Calculations on a pair made of a H interstitial defect and a H interstitial defect in zinc-blende SiC (3C polytype, charge 0, Cs symmetry) with r2SCAN meta-GGA yield a bond length r(H–C) in the defect centre of 1.080 Å, a defect bond length d_H-Si (shortest) of 1.470 Å and a total magnetic moment (spin contribution) of 0 μB.

With r2SCAN meta-GGA, we obtain for a pair made of a H interstitial defect and C on the Si site in zinc-blende Si0.5Ge0.5 (F-43m) (an ordered alloy, charge 0, C3v symmetry) a bond length r(H–C) at the defect centre (64-site cell, one-point Brillouin-zone sampling) of 1.110 Å and a total magnetic moment (spin contribution) of 1 μB.